{"formula": "Si(100)-(2×1) surface with all dimers doubly occupied by Br (one per dimer atom)", "case": "recoil ejection of Br from the surface, momentum imparted along the outward normal to the topmost atom, Br, held to the surface by 1 Br-Si bond, 1.18 nm² surface cell at 0 K", "xc": "DFT (r2SCAN)", "remark": "this method missed its lab check on differences between elements' cohesive energies", "frozen-atom removal energy (to take neutral Br far away with every atom frozen) [eV]": 3.53}
{"formula": "pristine TiN(100)", "case": "MoF6 adsorbed on a full inhibitor layer of aniline (bound by aniline → C6H6N* + ½ H2; 4.5 per nm²), 1.78 nm² periodic slab, gas held at 10 Pa", "xc": "transition-state theory on optB88-vdW//r2SCAN+rVV10", "remark": "not checked against measurements; it binds more strongly between the inhibitors; the adsorbed precursor is ionized, so this holds only at about one per cell; with estimated vibrations", "log10 of the equilibrium fractional coverage by the intact molecule, ignoring reactions (400 °C)": -4.0}
{"formula": "*CH₃OH + *O → *CH₃O + *OH on Ru(101̄5)", "xc": "RPBE//rev-vdW-DF2", "remark": "the barrier may be too low, as DFT didn't follow the whole path", "activation barrier from the separately adsorbed reactants [eV]": 0.65}
{"formula": "gas-phase reaction [B(iBu)3]2 → 2 B(iBu)3", "xc": "r2SCAN-D4//PBE0-D3(BJ)", "remark": "not checked against measurements; the dimer is a loose pair", "dissociation enthalpy at 298 K [kJ/mol]": 26.0}
{"formula": "Lu/Nb co-substituted ZrO₂ (monoclinic, P21/c) with cation fractions of 6.25% and 6.25%, respectively", "case": "zero external stress, random alloy modelled by one Zr₂₈Lu₂Nb₂O₆₄ SQS", "xc": "r2SCAN+rVV10", "remark": "not checked against measurements", "energy relative to the polar Pca21 phase [meV per formula unit]": -30.4}
{"formula": "[Al(C₂H₇O₇P₂)(H₂O)₄]²⁺(aq)", "case": "octahedral, singlet, ligand bound by 2 phosphoryl O, protonated at alcohol O and phosphoryl O ×3; ligand, in any protonation state: 1-hydroxyethane-1,1-diphosphonate", "xc": "B3LYP-D4/C-PCM with no outer waters", "shortest bond length from Al to the ligand's phosphoryl O [Å]": 1.840, "longest bond length from Al to the ligand's phosphoryl O [Å]": 1.888, "shortest bond length from Al to water [Å]": 1.921, "longest bond length from Al to water [Å]": 1.929}
{"formula": "β-Ga2O3", "sg": "C2/m", "case": "Cu on Ga's site, on the Ga site with 6 O neighbours at a mean 2.00 Å, net spin 2 μB at charge 0 and 1 μB at charge -1", "xc": "DFT (r2SCAN)", "remark": "the host also self-traps holes; such values missed their lab check", "emission width at 0 K (hole capture at charge -1) [eV]": 0.48}
{"formula": "isolated Xe⁰–Os⁰ atom pair", "case": "lowest state identified, atoms colliding head-on, vs. initial relative kinetic energy", "xc": "scalar-relativistic MP2", "remark": "not checked against measurements; lacks spin-orbit coupling, which matters here", "distance of closest approach (at 1 eV) [Å]": 2.450, "distance of closest approach (at 10 eV) [Å]": 1.832, "distance of closest approach (at 30 eV) [Å]": 1.571, "distance of closest approach (at 100 eV) [Å]": 1.283}
{"formula": "elementary step CH₃CHCHC* + * → CH₂CHCHC* + H* on RuAl(100) with Al termination", "xc": "RPBE//rev-vdW-DF2", "remark": "the barrier may be too low, as DFT didn't follow the whole path", "activation barrier from the adsorbed reactant [eV]": 1.34}
{"formula": "wurtzite Al₀.₆₇Sc₀.₃₃N containing 8.33 at.% yttrium relative to total cations", "case": "zero external stress, random alloy modelled by one Al₂₈Sc₁₆Y₄N₄₈ SQS", "xc": "DFT (r2SCAN)", "remark": "the same calculation in r2SCAN+rVV10 missed its lab check", "optical permittivity perpendicular to c": 5.19, "optical permittivity along c": 5.38}
{"formula": "Cu", "sg": "Fm-3m", "case": "Ru on Cu's site at the coherent twin boundary on (111)", "xc": "PBEsol on r2SCAN geometries", "remark": "not checked against measurements", "segregation energy (on the site nearest the fault plane, negative if bound) [eV]": 0.028, "segregation energy (on the lowest site near the fault, negative if bound) [eV]": -0.012}
{"formula": "tellurium-I", "case": "Nᵢ", "xc": "r2SCAN+rVV10 with HSE06 band edges", "remark": "an unsure finite-size correction; a lower state may be missing; spin-orbit coupling matters here, and is left out; a charge may not be stable; this method missed its lab check", "transition level above valence band (+1/0) [eV]": 0.13, "transition level below conduction band (+1/0) [eV]": 0.49, "transition level above valence band (0/-1) [eV]": 0.22, "transition level below conduction band (0/-1) [eV]": 0.39}
{"formula": "stack of HfO₂ (monoclinic, (010) orientation) between TiN(001) electrodes with its oxygen content raised by 7.5 atoms/nm²", "case": "Hf atom (bonded to 7 O at 2.08 to 2.26 Å; 5.5 Å into the monoclinic HfO2(010) from the electrode's outer plane) in a stack", "xc": "LAK ΔSCF on r2SCAN geometries", "remark": "atoms' shifts narrowly missed their lab check; one small model of the interface; the oxide's binding energies are probably too high", "difference of the Hf 4f binding energy from that of gaseous HfF4 (the solid's counted from the Fermi level, and the gas's from the vacuum level) [eV]": -8.31}
{"formula": "gas-phase reaction GeH3(OEt) → GeH3 + OEt", "xc": "PBE0-D3(BJ)", "Ge-O distance to the leaving ligand in the reactant [Å]": 1.775, "total Wiberg-Mayer bond order to the leaving ligand": 0.79, "relaxed force constant of the bond that breaks [N/m]": 383, "Bader charge on the leaving ligand in the reactant [e]": -0.64, "electronic dissociation energy to unrelaxed fragments [kJ/mol]": 370}
{"formula": "zinc blende Zn0.67Mg0.33O with uncompensated vacancies on 2.08% of the O sites", "case": "zero external stress, random alloy modelled by one Zn₃₂Mg₁₆O₄₇ SQS", "xc": "DFT (r2SCAN)", "remark": "not checked against measurements", "lattice constant a [Å]": 4.539}
{"formula": "freestanding HfO₂ membrane with (100) faces and 6 cation layers, derived from the polar oIII polymorph (Pca2_1)", "case": "polar axis [001], no adsorbates", "xc": "one-shot HSE06 on r2SCAN+rVV10 orbitals and geometries", "remark": "not checked against measurements", "surface energy (mean of both faces) [J/m²]": 1.53, "energy relative to the bulk monoclinic (P21/c) phase [meV per cation]": 474.3, "energy of the crystal that it was cut from relative to the bulk monoclinic (P21/c) phase [meV per cation]": 71.9}